Calculated properties

orthorhombic UBN (No. 63) was studied in HSE06 (remark: doubtful: it includes the strain energy of another functional's geometry), where its formation energy equals -1.09 eV per atom.
Within GGA-PBEsol, rhombohedral Ta$_{5}$Nb$_{2}$Ni$_{6}$ (No. 166) is found to have a bulk modulus of 231 GPa.
the (010) monoclinic La$_{2}$ZnSi surface (No. 11) (d$_{slab}$ = 10.3 Å) was studied in HSE06, where its calculated band gap equals 0.00 eV.
Within GGA-PBEsol, a slab model of the (110) surface of Rb$_{2}$MnCu$_{2}$Te$_{4}$ (thickness ≈ 8 Å, indices referred to the ordered cell, Se substituted for the outermost Te) is found to have a net magnetic moment of 0.33 μB per atom.
Ti substituting for V (site 1 of 2) in CaZrV2O8 (I-4m2) (1 in 6) was studied in GGA-PBEsol, where its substitution energy equals 1.11 eV.
the (001) orthorhombic In$_{2}$VO$_{5}$ surface (No. 63) (d$_{slab}$ = 15.4 Å) was studied in HSE06, where its largest spin moment on one atom equals 0.858 μB.
The point defect $\mathrm{Rb_{Sr}}$ (8-fold site) in monoclinic Sr$_{2}$SiO$_{4}$ (1/8 substitution) was studied in HSE06 (remark: doubtful: it includes the strain energy of another functional's geometry), where its substitution energy equals 5.96 eV.
the (11-20) trigonal AcCuTeO$_{6}$ surface (No. 149) (d$_{slab}$ = 10.4 Å) was studied in GGA-PBEsol, where its ionization potential equals 6.31 eV.
Within optB88-vdW, Sn substituting for In (site 2 of 5) in Sr2MgIn7 (P-4m2) (1 in 28) (remark: doubtful: it includes the strain energy of another functional's geometry) is found to have a substitution energy of 0.33 eV.
Within HSE03+SOC, monoclinic NbW$_{4}$S$_{10}$ (No. 8) is found to have a density of states within about 0.4 eV of the Fermi level of 0.177 states/eV per atom.
Within r2SCAN-L, monoclinic SrSb$_{2}$ (No. 11) is found to have a density of states within about 0.2 eV of the Fermi level of 0.186 states/eV per atom.
Within r²SCAN, the point defect $\mathrm{Zr_{Nb}}$ in tetragonal HfNbMn$_{2}$ (No. 123) (1/8 substitution) is found to have a lattice constant a of 3.104 Å, a lattice constant c of 6.233 Å, a mean distance from the doped site to its 8 nearest neighbours of 2.693 Å and a change in volume per atom of 0.894 %.
The point defect $\mathrm{Sn_{Al}}$ (site 1 of 6) in trigonal RhCu$_{3}$Al$_{6}$ (No. 156) (1/18 substitution) was studied in GGA-PBEsol, where its substitution energy equals 0.80 eV.
monoclinic Fr$_{2}$AlSb$_{2}$ (No. 15) was studied in r²SCAN (remark: doubtful: the average over energy may be far from the value at the Fermi level itself, and can even change the other way), where its density of states within about 0.4 eV of the Fermi level equals 0.786 states/eV per atom.
Within HSE06, BeMg3S4 (I-42m) is found to have a hole mass (harmonic mean over directions) of 0.643 m_e.
A slab model of the (11-20) surface of Hf$_{4}$InC$_{2}$Sb (thickness ≈ 8 Å, indices referred to the ordered cell, As substituted for the outermost Sb) was studied in N12, where its work function equals 3.35 eV.